Q: What does GGA-PBE give for Hf2Ni2PbSi in P-4m2?
A: The ΔE_mix vs. F-43m HfNiSi and F-43m HfNiPb is 53.39 meV per atom.